## Ba₅Ga₅Sn in P6̄m2
r2SCAN+D3(BJ) results
average DOS within approximately ±0.4 eV of the Fermi level: 0.350 states/eV per atom

## Rb₂SnBr₂I₂ in I4/mmm, in the unit cell of Rb₂GeBr₂I₂
HSEsol results
theoretical minimum direct band gap: 0.905 eV
harmonic average of the effective mass of holes over crystal directions: 0.082 m₀

## Hf₃W in Immm
PBEsol results
V/N: 19.8 Å³/atom

## AgFeBr2I2 in C2
HISS results
theoretical Eg: 2.66 eV

## Ti₂TaC in P6₃/mmc, P = 20 GPa
HSE03 results
theoretical Eg: 0.00 eV

## SrCuMnGe₂ in F222, I4̄m2-ordered
LDA results
average DOS within approximately ±0.4 eV of the Fermi level: 0.527 states/eV per atom
spin polarization around the Fermi energy: -3.28 %
maximum site-projected spin moment: 3.164 μB

## Ti₄Cu₃ in I4/mmm
EAM (force field) results
arithmetic mean of the Voigt and Reuss shear moduli: 34.76 GPa
E_VRH: 94.18 GPa
c11: 116.5 GPa
c12: 102.3 GPa
c13: 100.4 GPa
c33: 134.9 GPa

## BaCa₃Se₄ in Imma
PET-OMAD-S (machine-learned potential) results
arithmetic mean of the Voigt and Reuss shear moduli: 27.87 GPa
E_VRH: 69.66 GPa
Γ-point frequency of the computational cell's topmost phonon branch: 213.9 cm-1
energy relative to the P4/mmm ordering: -4.929 meV/atom
Poisson's ratio (Voigt–Reuss–Hill average): 0.250
speed of sound (longitudinal, polycrystalline): 4.445 km/s

## C₃H₆N₈O in P2₁/c
rVV10 results
lowest ω_opt(Γ) (< 0 if imaginary): 50.80 cm-1

## C₆Al₂Cl₁₀N₂S₄ in P1̄
r2SCAN+D3(BJ) results
remark: doubtful
electron band mass: 2.13 m₀

## pyrite-type GeN2 in Pa-3
GW (G₀W₀@r2SCAN) results
theoretical Eg: 4.07 eV

## Zn₂In₂GaGe in P1̄, P1̄ atomic arrangement with 67% mixed pairs
PET-OMAD-S (machine-learned potential) results
remark: doubtful
energy relative to the P1 ordering: 1.930 meV/atom